compound  space group  case  functional  remark  result
glassy Na2Si2O5  -  one H2O molecule, at one cell's bottleneck, in a ring of 1 Na, 5 Si and 6 O atoms, centred 2.21 Å from the nearest atom of the undisturbed glass, closest contact H to O 1.58 Å  r2SCAN+rVV10  a learned potential made the glass; for the intact gas, which may also react with the glass; a lower path may be missing  length of the hop over the barrier 3.2 Å; largest net move of an atom of the glass in the hop over the barrier 1.4 Å; barrier of that single hop from its shallower side (at coarser settings) 0.62 eV; barrier of that single hop from its deeper side (at coarser settings) 0.82 eV
zinc-blende SiGe  F-43m, #216  W interstitial, an ordered alloy, charge +1, spin 1/2, about C3v symmetry, nucleus: Si with 4 Ge at 2.39 to 2.40 Å, 4.62 Å from the atom with the most spin, mean of 3 alike  PBEsol on HSE06 geometries  sensitive to the k-mesh; the isotropic part lacks core polarization  isotropic ²⁹Si hyperfine coupling a -5.43 MHz; axial ²⁹Si hyperfine coupling b (A∥ = a + 2b) -0.41 MHz
an O vacancy holding one H in amorphous In-Nb oxide (In:Nb = 5:1)  -  mean over sites  HISS  a learned potential made the glass; not checked against measurements; single trapped electrons weren't searched, and may be lower in hybrids; some of its traps are shallow in r2SCAN, and may ionise in a larger cell  transition level below conduction band (+1/-1) -0.49 eV; transition level below conduction band (+1/-1, after any downhill hop at each charge) -0.67 eV
aqueous cleavage of the Si-B bond of SiH2(OH)-BH3⁻ (a cluster model of boron-doped silicon) by HF with H3O⁺  -  3 additional explicit water molecules, 1 M preassociated etchant, direct pathway without adduct formation  ωB97M-V/C-PCM//B3LYP-D4  this method missed its lab check  Gibbs energy barrier at 25 °C (largest rise from the reactants or any minimum reached first) 61.4 kJ/mol; log10 of the Eyring rate per bond in s⁻¹ (25 °C, 1 mol/L of preassociated etchant) 2.0